Calculated properties

compound  symmetry  functional  mean Bader basin volume (La) [Å³]  mean Bader basin volume (Mg) [Å³]  mean Bader basin volume (Ga) [Å³]
La₂MgGa₆  No. 164  DFT (r2SCAN)  23.3  6.9  22.8